With r2SCAN+rVV10, we obtain for Sr2Mn2OSe2F2 [I4/mmm] an average volume per atom of 18 Å³/atom.
Calculations on CaRh2TlSn [I4mm] (P = 5 GPa) with HSE12s yield an average volume per atom of 21 Å³/atom.
Calculations on VMo2 [I4/mmm] with DFT (LDA) yield an average volume per atom of 14 Å³/atom.
Calculations on triniobium aluminide [P4/mmm] with DFT (r2SCAN) yield an average volume per atom of 17 Å³/atom.